DFT results

An H on metal at interstitial H (charge -1) in amorphous 1:4:1 indium-gallium-zinc oxide was studied in HSE06 on r2SCAN geometries (remark: such values missed their lab check, which had only other elements; a learned potential made the glass; some sites include a lasting rearrangement of the glass; most sites probably have a lower form), where its size of the quadrupole coupling C_Q of ²H (mean over the 8 sites where it's bonded to 1 Ga and 1 Zn) equals 0.067 MHz and its size of the quadrupole coupling C_Q of ²H (mean over the 3 sites where it's bonded to 1 In) equals 0.053 MHz.

A hydroxyl's H at interstitial H (charge -1; with two electrons trapped on metals) in In-Zn-O in the amorphous phase (In:Zn at. ratio 2:1) was studied in LAK on r2SCAN geometries (remark: such values missed their lab check, which had only other elements; a learned potential made the glass; most sites may ionize in a larger cell; some sites aren't minima in HSE06; most sites include a lasting rearrangement of the glass; most sites are probably less stable than at charge +1), where its size of the quadrupole coupling C_Q of ²H (mean over 33 sites) equals 0.247 MHz, its size of the quadrupole coupling C_Q of ²H (lowest of 33 sites) equals 0.194 MHz, its size of the quadrupole coupling C_Q of ²H (highest of 33 sites) equals 0.307 MHz, its scatter (1σ) of the size of the quadrupole coupling C_Q of ²H (over 33 sites) equals 0.028 MHz, its size of the quadrupole coupling C_Q of ²H (mean over the 6 sites where its O is bonded to 2 In) equals 0.249 MHz and its size of the quadrupole coupling C_Q of ²H (mean over the 7 sites where its O is bonded to 2 In and 1 Zn) equals 0.246 MHz.